Calculations on BiLuSe2 (space group R-3m) with r2SCAN+rVV10 yield an incompressibility of 53 GPa.
Calculations on ThPbTe3 (space group Fddd) with r²SCAN yield an incompressibility of 19 GPa.